Ag3Ni3TeO8 (C2/m) by r²SCAN+rVV10 (remark: doubtful: the average over energy may be far from the value at the Fermi level itself, and can even change the other way) => spin polarization ratio near the Fermi energy 89.40 %
vanadium monoxide, thin (11-20)-oriented layer, approximately 9 Å thick by r²SCAN (remark: doubtful) => spin polarization ratio near the Fermi energy 99.99 %, largest local magnetic moment (spin contribution) 2.698 μ_B
Ba3Hf2BiO9 (P-3), Ba-site Eu (Eu_Ba) (site 2 of 2), sublattice concentration 1/9 by GGA-PBEsol => spin polarization ratio near the Fermi energy 52.33 %, cell spin magnetic moment 4.588 μ_B, largest local magnetic moment (spin contribution) 6.355 μ_B
(0001)-oriented RhNi3 surface (P63/mmc), 8.2 Å thin film by r²SCAN => spin polarization ratio near the Fermi energy -76.04 %, largest local magnetic moment (spin contribution) 1.041 μ_B
Heusler NbCo2Al (Fm-3m) by HSE03 (remark: doubtful) => spin polarization ratio near the Fermi energy 32.56 %
Na2PdNiO4 (P2/m), Pd-site Cu (Cu_Pd), dopant: Cu, 25% by GGA-PBEsol => spin polarization ratio near the Fermi energy 29.78 %, largest local magnetic moment (spin contribution) 1.226 μ_B
Ir3Ni4 (I4/mmm), neutral Ni on the Ir site (Ni_Ir) (next to 4 Ir and 8 Ni), 35-atom supercell by GGA-PBEsol => spin polarization ratio near the Fermi energy -6.84 %, largest local magnetic moment (spin contribution) 0.482 μ_B
(1 0 0)-oriented MnAu6Ag2 surface (C2/m), 8.6 Å thin film by LDA (remark: doubtful) => spin polarization ratio near the Fermi energy -7.36 %
CrAg8 (I4/mmm), neutral Ag vacancy (V_Ag) (next to 11 Ag and 1 Cr), 27-atom supercell by GGA-PBEsol (remark: doubtful) => spin polarization ratio near the Fermi energy -0.65 %
Ni9In2Sn (P4/mmm) by r²SCAN => spin polarization ratio near the Fermi energy -45.12 %, largest local magnetic moment (spin contribution) 0.368 μ_B
(1 1 0)-oriented MnNi2Zn surface (Fm-3m), 4.0 Å thin film by GGA-PBEsol (remark: doubtful) => spin polarization ratio near the Fermi energy -14.33 %
Y6CuBi2 (P31m), neutral Bi on the Y site (Bi_Y) (11-fold site), 27-atom supercell by r²SCAN => spin polarization ratio near the Fermi energy 18.52 %
antiperovskite MgCo3C (Pm-3m), Mg-site Pb (Pb_Mg), sublattice concentration 1/8 by HSE03 => spin polarization ratio near the Fermi energy -39.60 %, largest local magnetic moment (spin contribution) 1.701 μ_B
K2CuO2, (110) film, about 11 Å thick (on the ordered crystal's own axes), with Co for the outermost Cu by GGA-PBEsol => spin polarization ratio near the Fermi energy -83.87 %, largest local magnetic moment (spin contribution) 2.191 μ_B
MnFeBr4 (R-3m), Br-site Se (Se_Br) (next to 3 Mn), sublattice concentration 1/16 by r²SCAN+rVV10 => spin polarization ratio near the Fermi energy -30.25 %, cell spin magnetic moment 35.29 μ_B, largest local magnetic moment (spin contribution) 4.585 μ_B
CaZrFe4Si4 (P4/mmm), neutral Zr vacancy (V_Zr), 40-atom supercell by GGA-PBEsol => spin polarization ratio near the Fermi energy -23.39 %, largest local magnetic moment (spin contribution) 0.646 μ_B
Pd7Au (Fm-3m), Pd-site Co (Co_Pd) (next to 2 Au and 10 Pd), dopant: Co, 14.3% by HSE (remark: doubtful) => spin polarization ratio near the Fermi energy -51.30 %, cell spin magnetic moment 4.254 μ_B
Cu3Au-type PtNi3, Pt-site Mg (Mg_Pt), sublattice concentration 1/8 by OFR2 (remark: doubtful: the average over energy may be far from the value at the Fermi level itself, and can even change the other way) => spin polarization ratio near the Fermi energy -54.78 %
(1 1 0)-oriented MnAu2Ga surface (Fm-3m), 4.5 Å thin film by optPBE-vdW (remark: doubtful) => spin polarization ratio near the Fermi energy -8.68 %
β-Ti3Au, Ti-site Mn (Mn_Ti), sublattice concentration 1/24 by r²SCAN+rVV10 => spin polarization ratio near the Fermi energy -0.71 %, cell spin magnetic moment 0.991 μ_B, largest local magnetic moment (spin contribution) 3.346 μ_B
CrRu5Si4 (P4/mmm), (101) surface, 8.5 Å film by GGA-PBEsol (remark: not the ground state; doubtful) => spin polarization ratio near the Fermi energy 10.56 %
MnV2O4 (I41/amd), Pb substituting for V, 1 in 8 by r²SCAN+rVV10 (remark: not the ground state) => spin polarization ratio near the Fermi energy 99.90 %, cell spin magnetic moment 33 μ_B, largest local magnetic moment (spin contribution) 4.174 μ_B
(1 1 0)-oriented Ru4FeGa5 surface (P4/mmm), 4.2 Å thin film by GGA-PBEsol (remark: doubtful) => spin polarization ratio near the Fermi energy 0.75 %
(1 0 0)-oriented La3Cu2Sn2 surface (Immm), 6.6 Å thin film by r²SCAN+D3(BJ)-ATM (remark: doubtful) => spin polarization ratio near the Fermi energy 29.50 %